According to a learned potential, harmonic, on a structure that the potential relaxed and DFT didn't, BaReO3Cl3 (Cm) has a lowest zone-center optical phonon frequency (MLIP, imaginary shown as negative) of 25 1/cm, a MLIP highest zone-center phonon frequency without the non-analytical correction of 975 1/cm, a lowest phonon frequency at cell-doubling wavevectors from a machine-learning potential (negative if imaginary) of 8 1/cm, a largest imaginary phonon frequency from a machine-learning potential (given as negative, 0 if none) of 0 1/cm, a highest phonon wavenumber calculated with a machine-learning force field of 989 1/cm and a mean phonon frequency ⟨ω⟩ (MLIP) of 274 1/cm.